{"compound": "Cl5FFrPt", "space_group": "#8", "method": "optB88-vdW", "remark": "doubtful: it includes the strain energy of another functional's geometry", "E_mix (ref. FrPtF6 and FrPtCl6, both R-3m) [meV atom⁻¹]": -9.832}